## wurtzite GaN with 8.33% Lu on the cation sublattice, (0001)-oriented film at -2% biaxial strain, single Ga44Lu4N48 special quasirandom structure
DFT-LDA results
remark: not checked against measurements
clamped static relative permittivity perpendicular to the c axis: 9.59
low-frequency dielectric constant for E ∥ c, clamped cell: 10.86

## wurtzite GaN with Er on 25% of the cation sites, stress-free, one quasi-random Ga36Er12N48 cell
DFT-LDA results
remark: not checked against measurements
clamped static relative permittivity perpendicular to the c axis: 10.91
low-frequency dielectric constant for E ∥ c, clamped cell: 13.24

## wurtzite AlN with Zn on 16.7% of the cation sites and Si on 16.7% of the cation sites, (0001) film at -3% biaxial strain, one quasi-random Al32Zn8Si8N48 cell
r2SCAN meta-GGA results
remark: not checked against measurements
clamped static relative permittivity perpendicular to the c axis: 8.03
low-frequency dielectric constant for E ∥ c, clamped cell: 9.32

## wurtzite Al0.75Sc0.25N with 2.08% La on the cation sublattice, fully relaxed Al35Sc12LaN48 supercell, one special quasi-random structure
r2SCAN meta-GGA results
clamped static relative permittivity perpendicular to the c axis: 9.54
low-frequency dielectric constant for E ∥ c, clamped cell: 12.58